Formula, Case, Method, Result
fourth intermediate in the aqueous cleavage of the Si-Si bond of SiF3-SiH3 (a cluster model of silicon) by NH2O⁻, "3 further explicit waters, etchant at 1 mol/L, associative path; at this point: adduct", ωB97M-V/SMD//B3LYP-D4, Wiberg index of the scissile Si–Si bond to the leaving group 0.78; central Si atomic charge (IAO) 1.65 e; IAO charge on the leaving Si 0.17 e
the first transition state in the aqueous oxidation of the Si-Si bond of SiH(SiH3)F-SiH3 (a cluster model of silicon) by peracetic acid with HF, "3 further explicit waters, etchant at 1 mol/L, its parts already together, multistep oxidation; at this point: Si-O forms and H transfer", ωB97M-V/SMD//B3LYP-D4, Wiberg index of the scissile Si–Si bond to the leaving group 0.97; central Si atomic charge (IAO) 0.72 e; IAO charge on the leaving Si 0.36 e; Wiberg index for the partially formed Si-O bond 0.24
intermediate in the aqueous oxidation of the Si-Si bond of SiH2(OH)-SiH3 (a cluster model of silicon) by H2O2 with NH3, "3 further explicit waters, etchant at 1 mol/L, its parts already together, multistep oxidation; at this point: adduct", ωB97M-V/SMD//B3LYP-D4, Wiberg index of the scissile Si–Si bond to the leaving group 0.93; central Si atomic charge (IAO) 0.89 e; IAO charge on the leaving Si 0.29 e
"first intermediate in the aqueous cleavage of the Si-Si bond of Si(OH)F-Si on an edge of a ten-atom cage cut from silicon and capped with H, as on a (100) face (a cluster model of silicon) by NH2O⁻", "3 further explicit waters, etchant at 1 mol/L, associative path; at this point: adduct", ωB97M-V/SMD//B3LYP-D4, Wiberg index of the scissile Si–Si bond to the leaving group 0.87; central Si atomic charge (IAO) 1.18 e; IAO charge on the leaving Si -0.04 e
first intermediate in the aqueous cleavage of the Si-Si bond of SiF3-SiH3 (a cluster model of silicon) by HF2⁻ with NH4⁺, "3 further explicit waters, etchant at 1 mol/L, its parts already together, associative path; at this point: adduct", ωB97M-V/SMD//B3LYP-D4, Wiberg index of the scissile Si–Si bond to the leaving group 0.90; central Si atomic charge (IAO) 1.67 e; IAO charge on the leaving Si 0.30 e
initial transition state for cleaving the Si-Si bond of Si(SiH3)2(OH)-SiH3 (cluster model of Si) with aqueous OH⁻, "6 further explicit waters, etchant at 1 mol/L, associative path; at this point: Si-O forms and H transfer", ωB97M-V/SMD//B3LYP-D4, Wiberg index of the scissile Si–Si bond to the leaving group 0.95; central Si atomic charge (IAO) 0.52 e; IAO charge on the leaving Si 0.37 e; Wiberg index for the partially formed Si-O bond 0.09
"first transition state in the aqueous cleavage of the Si-Si bond of SiH(OH)-Si on an edge of a ten-atom cage cut from silicon and capped with H, as on a (100) face (a cluster model of silicon) by HF with H3O⁺", "3 further explicit waters, etchant at 1 mol/L, its parts already together, associative path; at this point: Si-F forms and H transfer", ωB97M-V/SMD//B3LYP-D4, Wiberg index of the scissile Si–Si bond to the leaving group 0.85; central Si atomic charge (IAO) 0.84 e; IAO charge on the leaving Si -0.09 e; Wiberg index for the partially formed Si-F bond 0.21
second transition state in the aqueous cleavage of the Si-Si bond of Si(SiH3)2F-SiH3 (a cluster model of silicon) by NH2O⁻, "3 further explicit waters, etchant at 1 mol/L, associative path; at this point: Si-O forms", ωB97M-V/SMD//B3LYP-D4, Wiberg index of the scissile Si–Si bond to the leaving group 0.82; central Si atomic charge (IAO) 0.84 e; IAO charge on the leaving Si 0.21 e; Wiberg index for the partially formed Si-O bond 0.22
initial transition state for cleaving the Si-Si bond of Si(SiH3)(OH)2-SiH3 (cluster model of Si) with aqueous HF2⁻, "6 further explicit waters, etchant at 1 mol/L, associative path; at this point: Si-F forms", ωB97M-V/SMD//B3LYP-D4, Wiberg index of the scissile Si–Si bond to the leaving group 0.86; central Si atomic charge (IAO) 1.13 e; IAO charge on the leaving Si 0.24 e; Wiberg index for the partially formed Si-F bond 0.23
first intermediate in the aqueous cleavage of the Si-Si bond of Si(OH)3-SiH(SiH3)2 (a cluster model of silicon) by water, "3 further explicit waters, in pure water, associative path; at this point: adduct", ωB97M-V/SMD//B3LYP-D4, Wiberg index of the scissile Si–Si bond to the leaving group 0.85; central Si atomic charge (IAO) 1.55 e; IAO charge on the leaving Si -0.10 e
fourth transition state in the aqueous cleavage of the Si-Si bond of SiH2(NH2)-SiH3 (a cluster model of silicon-rich nitride) by F⁻, "3 further explicit waters, etchant at 1 mol/L, associative path; at this point: Si-Si breaks", ωB97M-V/SMD//B3LYP-D4, Wiberg index of the scissile Si–Si bond to the leaving group 0.31; central Si atomic charge (IAO) 1.22 e; IAO charge on the leaving Si -0.21 e